DFT results

Q: What does ωB97M-V//r2SCAN+rVV10 give for a full inhibitor layer of methoxytrimethylsilane (bound by SiMe3(OMe) + H* → SiC3H9* + CH4O) on amorphous SiO2 with 4.1 OH per nm² (1.45 nm² cell, 2.8 molecules per nm²) (remark: r2SCAN+rVV10 missed its lab check on layers' densities and losses; one patch of a glass that a learned potential made; the slab has a lower form; this layer may not form)?
A: The layer-averaged reaction energy per molecule is -0.39 eV and the reaction energy for refilling the vacancy left by the most weakly bound molecule is -0.19 eV.

Q: What does LAK on r2SCAN geometries give for a Ga atom (bonded to 5 O; 3.92 Å from the defect) (the lower in coupling of 2 such) at interstitial H (charge -1; as H on metal; nearest metals Ga at 1.7 Å, Zn at 1.9 Å, Ga at 2.4 Å, Ga at 2.6 Å and Ga at 3.2 Å) in amorphous InGaZnO4 (cooled at 3 K/ps) (remark: such values missed their lab check; a learned potential made the glass; usually not the lowest form at this charge)?
A: The ⁷¹Ga NMR quadrupolar coupling parameter C_Q is -22.6 MHz.